Calculated properties

an N dangling bond (backed by two Ga and one Al) with Se in place of the N near the interface of Si3N4 on the polar faces of Al0.25Ga0.75N, 1.1 Å into the Al0.25Ga0.75N from interface 2, the N face, (000-1), of Al0.25Ga0.75N against Si3N4
functional: HISS
remark: one site in one model; includes a wider rearrangement of the stack; not checked against measurements
passivation reaction energy (negative if exothermic) exchanging atoms with trigonal Se and N2 molecules (Fermi level at mid-gap of Al0.25Ga0.75N): -3.12 eV

regular Hf-O bond near the interface of HfO2 on Ge(001), 1.8 Å into the amorphous HfO2 from interface 1, the upper (001) face of Ge against HfO2, total charge 0, reaction: among the atoms of Hf-O + HF, a step that breaks O-Hf, O-Hf, O-Hf, O-Hf, Hf-O and O-H and forms O-Hf and O-H
functional: r2SCAN meta-GGA
remark: one path at one site in one model; a more direct path may be much lower; not checked against measurements
forward barrier: 1.85 eV
reverse barrier: 2.41 eV

gaseous LaMeCl2, name: dichloro(methyl)lanthanum
functional: binary-encounter-Bethe (BEB) theory on G0W0 levels//ωB97X-D3(BJ)
remark: not checked against measurements
total electron-impact ionization cross section at 70 eV: 16.6 Å²
total electron-impact ionization cross section at 100 eV: 15.7 Å²
total electron-impact ionization cross section at 200 eV: 12.0 Å²
total electron-impact ionization cross section at 500 eV: 6.78 Å²
total electron-impact ionization cross section at 1000 eV: 4.05 Å²

single P atom adsorbed on clean RuAl(110)
functional: rev-vdW-DF2
remark: the same calculation in r2SCAN+rVV10 missed its lab check on barriers
hopping diffusion barrier in the easiest direction: 1.154 eV

the second intermediate in the aqueous cleavage of the Si-O bond of Si(OH)2F-OSiH3 (a cluster model of SiO2) by water, 2 further explicit waters, in pure water, associative path; at this point: adduct
functional: ωB97M-V/SMD//B3LYP-D4
Si-O Wiberg bond order (bond to the leaving group): 0.48
intrinsic atomic orbital charge on the central Si: 1.91 e
intrinsic atomic orbital charge on the leaving O: -0.97 e

monoclinic zirconium(IV) oxide [P21/c, no. 14], zirconium-site niobium next to an oxygen interstitial, charge -2, spin 1/2, about C1 symmetry, nucleus: O with 2 Zr at 2.03 to 2.13 Å and 1 Nb at 2.06 Å, 2.06 Å from the atom with the most spin
functional: r²SCAN on HSE06 geometries
quadrupole coupling eQVzz/h of ¹⁷O: -1.58 MHz
net spin on the atom (in its Voronoi cell): 0.036 electrons

h-boron nitride [P63/mmc, no. 194], boron-site silicon next to a nitrogen-site vacancy, at the measured lattice, charge +2, atom: Si with 3 N at 1.69 to 1.97 Å, part of the defect
functional: PBEsol ΔSCF on r²SCAN geometries
remark: such values missed their lab check; the frozen core may make Si's shifts 10 to 20% too large
core-level Si 2p binding-energy shift (relative to Si on B's site at charge +1): 1.12 eV

amorphous mixed oxide of indium, gallium and zinc in the atomic proportions 3:1:1, O atom (bonded to 2 In and 1 Zn; 2.64 Å from the defect) at an O vacancy with one H 3.4 Å away (charge -1; as H on metal; the missing O was bonded to 2 In, 1 Ga and 1 Zn; the metals nearest to the vacant site are In at 1.9 Å, In at 1.9 Å, In at 2.5 Å, Zn at 2.5 Å and Ga at 3.3 Å)
functional: r2SCAN meta-GGA
remark: not checked against measurements; a learned potential made the glass; metals trap two of the electrons, and in HSE06 such forms are almost never as stable as charge +1; without the cell's charged background, about 0.2 eV higher per unit of positive charge; with the core hole its sign may differ
initial-state O 1s binding-energy shift (relative to its element's mean in the defect-free film): -0.23 eV
initial-state O 1s binding-energy shift (relative to the same atom without the defect): 0.36 eV

out-diffusion of C at the ferromagnetically ordered Ni(111) surface, 2.1 C atoms/nm², from its most stable site 2.15 to 4.3 Å deep to that up to 2.15 Å deep
functional: r²SCAN+rVV10 + harmonic transition-state theory on rescaled rev-vdW-DF2 geometries and vibrations
remark: the same calculation in rev-vdW-DF2 missed its lab check
log10 of the rate constant in s⁻¹ (200 °C): -8.3
log10 of the rate constant in s⁻¹ (300 °C): -4.6
log10 of the rate constant in s⁻¹ (400 °C): -2.0

CH2CHCH2 adsorbed at 11.5 Si nm⁻² precoverage on the Ni-terminated δ-Ni2Si(100) surface (axes b<a<c), 1.05 nm² cell
functional: rev-vdW-DF2
remark: this method missed its lab check on clean surfaces; the surface itself rearranges
formation energy (against CH4(g) and H2(g)): 1.38 eV
change in adsorption energy from the clean surface (positive if weaker): -0.56 eV

slab model of the orthorhombic Pca21 HfO2 (100) surface (free-standing, 6 cation layers), polar axis c, with 1 × (3 O replaced by 2 N) on each face per 25 Å² cell
functional: HSE06 on r²SCAN+rVV10 geometries
remark: not checked against measurements; the bare film is only metastable
energy change from the bare film (per 3 O replaced by 2 N, taking up NH3 and giving off H2O, negative if favorable): 4.879 eV
change in ionisation energy from the bare film (from the bulk band edge, mean of both faces): 0.20 eV

amorphous mixed oxide of indium, gallium and zinc in the atomic proportions 5:1:3, O atom (bonded to 2 In and 1 Ga at 1.81 to 2.20 Å), defect-free, quenched sample 5
functional: r2SCAN meta-GGA
remark: such values missed their lab check; a learned potential made the glass
quadrupole coupling C_Q of ¹⁷O: 5.27 MHz
field-gradient asymmetry η: 0.47

CH3CH2CH2 adsorbed on Si-terminated Mo5Si3(110)
functional: optB88-vdW//rev-vdW-DF2
remark: the same calculation in rev-vdW-DF2 missed its lab check
formation energy (against CH4(g) and H2(g)): 1.27 eV

triclinic ordered GeSe0.25S0.75 [P-1, no. 2], sulfur-site tin, an ordered alloy, on the 2i site with 3 Ge neighbours at a mean 2.43 Å
functional: HSE06 hybrid DFT
remark: a charge may not be stable
zero phonon line (hole capture at charge -1): 0.90 eV
relaxation energy (hole capture at charge -1): 0.27 eV
mean phonon energy (hole capture at charge -1): 18 meV
lower bound on the Huang Rhys factor (hole capture at charge -1): 14.7
classical barrier to nonradiative capture (hole capture at charge -1): 0.37 eV
emission peak if radiative (hole capture at charge -1): 0.63 eV

hexagonal La2O3 [P-3m1], Ge on La's site next to interstitial O, charge +2, spin 1/2, about C1 symmetry, nucleus: O with 4 La at 2.35 to 2.41 Å and 1 O at 2.57 Å, 2.57 Å from the atom with the most spin
functional: PBEsol on HSE06 geometries
remark: the sign means little, as η is near 1
quadrupole coupling eQVzz/h of ¹⁷O: -0.86 MHz

α-germanium, tantalum on a lattice site, at the measured lattice, charge -1, spin 1, about Td symmetry, nucleus: Ge with 4 Ge at 2.44 to 2.45 Å, 6.19 Å from the atom with the most spin, mean of 12 alike
functional: HSE06 hybrid DFT
remark: the isotropic part lacks core polarization
isotropic ⁷³Ge hyperfine coupling a: -0.39 MHz
axial ⁷³Ge hyperfine coupling b (A∥ = a + 2b): -0.07 MHz

initially clean Cu(110) surface with H at a coverage of 1.4 × 10¹⁴ cm⁻², recoil ejection of CuH from the surface, kick along the outward normal to the group CuH as a whole with ligands that it shared with its neighbours, which has 7 Cu-Cu and 2 H-Cu bonds to the surface and whose Cu lies 0.51 Å below the highest atom, 0.72 nm² cell at 0 K, one trajectory after a recoil of 4.787 eV
functional: r²SCAN molecular dynamics
rise of the CuH (at 13.99 fs): 0.520 Å
rise of the CuH (at 29.39 fs): 1.04 Å
rise of the CuH (at 44.79 fs): 1.51 Å
rise of the CuH (at 64.16 fs): 2.01 Å
rise of the CuH (at 88.36 fs): 2.54 Å
rise of the CuH (at 115.86 fs): 3.02 Å

RhCl(PF3)2* on Al-precovered Rh(211), 5.6 Al nm⁻², 1.78 nm² cell
functional: rev-vdW-DF2
remark: an adsorbed state may be short-lived; it may split as it lands
shortest bond from adsorbate Rh to surface Al: 2.50 Å
shortest bond from adsorbate Rh to surface Rh: 2.79 Å
shortest bond from adsorbate Cl to surface Rh: 2.44 Å
Rh-Cl bond length within the adsorbate: 2.70 Å
longest Rh-P bond length within the adsorbate: 2.22 Å
longest F-P bond length within the adsorbate: 1.59 Å

amorphous gallium-zinc oxide (5:1 Ga:Zn), Ga atom (bonded to 4 O at 1.82 to 1.94 Å), defect-free, quenched sample 6
functional: r2SCAN meta-GGA
remark: such values missed their lab check; a learned potential made the glass
quadrupole coupling C_Q of ⁷¹Ga: -23.6 MHz
field-gradient asymmetry η: 0.66

bismuth adatom on ruthenium (0001)
functional: r²SCAN+rVV10
distance to the nearest Ru atom (at the easiest hop's saddle): 2.66 Å
height above the clean surface's outermost atom (at the easiest hop's saddle): 2.25 Å
Bader charge (at the easiest hop's saddle): 0.23 e
magnitude of its Hirshfeld spin moment (at the easiest hop's saddle): 0.00 μB

O vacancy near the Si(001)/SiO2 boundary (model no. 3), 5.7 Å into the amorphous SiO2 from interface 1, total charge 0, reaction: Si-Si + a free H atom → Si• + H-Si, or a bridge of H
functional: r²SCAN + transition-state theory with a kT/h prefactor
remark: one path at one site in one model; not checked against measurements
log10 of the zero-point-corrected reverse rate per second (at 125 °C): -6.8
log10 of the zero-point-corrected reverse rate per second (at 400 °C): 1.5

a single Mn adatom on Re(0001)
functional: DFT (PBEsol)
remark: the same calculation in r2SCAN+rVV10 missed its lab check on metal adatoms
adsorption energy from the free atom (negative if bound): -3.754 eV

amorphous mixed oxide of indium, gallium and zinc in the atomic proportions 1:1:2, Ga atom (bonded to 4 O; 3.04 Å from the defect) at interstitial H (charge -1; as a hydroxyl; nearest metals Zn at 2.4 Å, Zn at 2.5 Å, Zn at 2.5 Å, Ga at 2.5 Å and Zn at 2.9 Å)
functional: HSE06 on r²SCAN geometries
remark: such values missed their lab check; a learned potential made the glass; it may ionize in a larger cell; metals trap two of the electrons, and in HSE06 such forms are almost never as stable as charge +1
quadrupole coupling C_Q of ⁷¹Ga: 10.3 MHz

amorphous gallium-zinc oxide (1:2 Ga:Zn), Zn atom (bonded to 4 O; 3.50 Å from the defect) at interstitial H (charge -1; as a hydroxyl; nearest metals Zn at 2.5 Å, Ga at 2.5 Å, Zn at 2.6 Å, Ga at 2.7 Å and Zn at 2.8 Å)
functional: r2SCAN meta-GGA
remark: not checked against measurements; a learned potential made the glass; it may ionize in a larger cell; metals trap two of the electrons, and in HSE06 such forms are almost never as stable as charge +1; without the cell's charged background, about 0.2 eV higher per unit of positive charge; with the core hole its sign may differ
initial-state Zn 1s binding-energy shift (relative to its element's mean in the defect-free film): -0.50 eV
initial-state Zn 1s binding-energy shift (relative to the same atom without the defect): -0.10 eV